Calculated properties

- Cl6IrSr (space group C2/c): r2SCAN+rVV10 density of states at the Fermi energy 0.43 per eV per atom
- VW2Mo2 (space group R-3m): r2SCAN meta-GGA calculated fundamental gap including spin–orbit effects 0.00 eV
- CaNiO8Pd3 (space group R-3m): r2SCAN+U bulk/shear modulus ratio 1.83, vl 5.34 km/s, S-wave velocity VS 3.00 km/s, mean sound speed 3.34 km/s, θD 419 K, κ_min 1.1 W/m-K
- Cs5Au4I (space group P4/mmm): r2SCAN shifted to the HSE06 gap + spin-orbit coupling refractive index extrapolated to infinite wavelength 2.30, clamped-ion dielectric permittivity ε(∞) 5.29, index of refraction at 589 nm 2.67, optical anisotropy Δn in the long-wavelength limit 0.009, birefringence value (Δn) at λ = 589 nm 0.012, direct absorption onset at α = 1 μm⁻¹ 1.93 eV
- AlNbZr (space group I4/mmm): r2SCAN meta-GGA wavelength of the dip in reflectivity 520 nm, R at the reflectance dip 49 %
- Ir2NbSb2Y (space group Pmn2_1): r2SCAN meta-GGA minimum Nb–Ir interatomic distance 2.50 angstrom, minimum Ir–Sb interatomic distance 2.65 angstrom, minimum Y–Ir interatomic distance 2.83 angstrom
- TiMo8 (space group I4/mmm): r2SCAN meta-GGA colour parameter L* 81, a* coordinate in CIELAB color space -2, b* coordinate in CIELAB colour space 1, C*ab 2
- IrNaNiO4 (space group Imma): r2SCAN+U calculated minimum direct energy gap 0.41 eV
- In3SnTe4 (space group I4/mmm): r2SCAN+rVV10 mean atomic volume 30 A^3/atom
- Ag2AuSe4Si (space group I-42m): r2SCAN+rVV10 imaginary part of the interband dielectric function at 0.5 eV 10, imaginary part of the interband dielectric function at 0.75 eV 11, imaginary part of the interband dielectric function at 1 eV 10, imaginary part of the interband dielectric function at 1.25 eV 4.1, imaginary part of the interband dielectric function at 1.5 eV 1.5, imaginary part of the interband dielectric function at 2 eV 2.7
- K2CaCeO4 (space group P2/m): r2SCAN meta-GGA minimum Ce–O interatomic distance 2.20 angstrom, minimum Ca–O interatomic distance 2.38 angstrom, minimum K–O interatomic distance 2.71 angstrom
- CInSc2Y (space group P4/mmm): r2SCAN meta-GGA imaginary part of the interband dielectric function at 0.5 eV 23, imaginary part of the interband dielectric function at 0.75 eV 17, imaginary part of the interband dielectric function at 1 eV 15, imaginary part of the interband dielectric function at 1.25 eV 14, imaginary part of the interband dielectric function at 1.5 eV 14, imaginary part of the interband dielectric function at 2 eV 16